DFT results

formula & space group & theory & result \\
\hline
Ti2NbAu & P4/mmm & DFT-r2SCAN & N(E$_F$) with SOC 0.99 per eV per atom \\
Ir$_4$CoSc$_5$ & P4/mmm, tetragonal & DFT-r2SCAN & N(E$_F$) with SOC 0.23 per eV per atom; atomization energy per atom with SOC 5.98 eV per atom \\
IrRh$_5$W$_2$ & Amm2, orthorhombic & DFT-r2SCAN & N(E$_F$) with SOC 0.73 per eV per atom; atomization energy per atom with SOC 6.28 eV per atom \\
Bi$_3$Sn$_3$La$_2$ & Pmmm, orthorhombic & r2SCAN+rVV10 & N(E$_F$) with SOC 0.74 per eV per atom \\
Sc$_4$TeSe$_2$ & Cmcm, orthorhombic & DFT-r2SCAN & N(E$_F$) with SOC 0.52 per eV per atom \\
SnAl$_4$Zn$_3$Ba$_2$ & P$\bar{4}$m2, tetragonal & DFT-r2SCAN & N(E$_F$) with SOC 0.37 per eV per atom \\
In$_2$Au & P2$_1$/m, monoclinic & DFT-r2SCAN & N(E$_F$) with SOC 0.38 per eV per atom \\
Y2Ni2Pt5Al & P4/mbm & DFT-r2SCAN & N(E$_F$) with SOC 0.62 per eV per atom; atomization energy per atom with SOC 5.56 eV per atom \\